[DFT-r2SCAN] Pd3ZnIn2 (P4/mmm), (101) surface, 12.0 Å film: electronic density of states near the Fermi level (within about 0.2 eV) = 0.357 states/eV per atom
[DFT-r2SCAN] V2MoPd (P4/mmm), (110) surface, 4.3 Å film: electronic density of states near the Fermi level (within about 0.2 eV) = 1.070 states/eV per atom
[DFT (LDA)] TiNiAl6 (C2/m), (010) surface, 5.9 Å film: electronic density of states near the Fermi level (within about 0.2 eV) = 0.652 states/eV per atom
[DFT (LDA)] wurtzite MnTe (P63mc), (11-20) surface, 6.6 Å film (remark: not the ground state): electronic density of states near the Fermi level (within about 0.2 eV) = 0.606 states/eV per atom, spin polarisation near the Fermi level = -41.47 %, highest spin magnetic moment among all atomic sites = 4.198 μ_B
[r2SCAN+D3(BJ)] BaCaPt2Ga2 (P-3m1, No. 164), (11-20) facet, 4.4 Å film (remark: doubtful): electronic density of states near the Fermi level (within about 0.2 eV) = 0.247 states/eV per atom
[DFT-r2SCAN] Ti3Ga2N (P4_132, No. 213), (001) facet, 5.1 Å film: electronic density of states near the Fermi level (within about 0.2 eV) = 0.776 states/eV per atom
[vdW-DF-cx] Ba3Pd3Cu, (001) film, about 15 Å thick (on the ordered crystal's own axes), with Au for the outermost Pd: electronic density of states near the Fermi level (within about 0.2 eV) = 0.575 states/eV per atom
[DFT-PBEsol] Nb3WMo6 (P2_1/m, No. 11), (010) facet, 9.0 Å film: electronic density of states near the Fermi level (within about 0.2 eV) = 0.803 states/eV per atom